First-principles data

## low-cristobalite SiO₂(101) with 4.9 F per nm², ligand transfer F* + HBr → Br* + HF, which hands Br to a top Si atom (originally bonded to 3 O and 1 F), surface unit cell of 1.63 nm²
r²SCAN+rVV10 results
Br-Si distance of the newly formed bond in the product: 2.17 angstrom